We ran r2SCAN meta-GGA on an O atom (neighbours Zn at 1.95 Å (which has 4 O), Ga at 1.97 Å (4 O), Zn at 2.02 Å (4 O), Zn at 2.18 Å (5 O)) in a-InGaZnO$_4$ (cooling rate 3 K/ps) (defect-free, melt-quenched sample 2) (remark: not checked against measurements; a learned potential made the glass) and found that its initial-state ΔBE(O 1s) vs. the O mean in the defect-free film is 0.36 eV.